Calculated properties

compound, case, theory, result
silylation channel of the gas-phase TiI4 + SiH4 reaction leading to Ti(SiH3)I3 + HI, -, ωB97X-D3(BJ), Ti-Si distance (new bond in the first product) 2.50 Å; Ti-Si Mayer bond order (new bond in the first product) 0.95; Hirshfeld charge on the Ti in the first product 0.18 e; H-I distance (new bond in the second product) 1.61 Å; H-I Mayer bond order (new bond in the second product) 0.99
gaseous Ti(SiCl3)Cl3, name: trichloro(trichlorosilyl)titanium, ωB97X-D3(BJ), Ti-Si distance 2.498 Å; Ti-Cl distance (center to ligand) 2.160 Å; Cl-Ti-Cl angle 119 degrees; Cl-Ti-Si angle 97 degrees